{"compound": "diamond cubic Si", "space_group": "Fd-3m", "system": "S on Si's site next to Sn on Si's site, charge +1, spin 1/2, about C3v symmetry, nucleus: Si with 4 Si at 2.35 to 2.37 Å, 3.76 Å from the atom with the most spin, mean of 6 alike", "method": "PBEsol on HSE06 geometries", "remark": "probably depends on the cell's size", "spin density integrated over the atom's Voronoi cell [electrons]": 0.012}
{"compound": "HfSiO4", "space_group": "I41/amd", "system": "Ti on Hf's site next to a vacancy of Si, charge -1, spin 1/2, about C2v symmetry, nucleus: Hf with 8 O at 2.10 to 2.26 Å, 4.78 Å from the atom with the most spin, mean of 2 alike", "method": "r2SCAN on HSE06 geometries", "spin density integrated over the atom's Voronoi cell [electrons]": -0.001}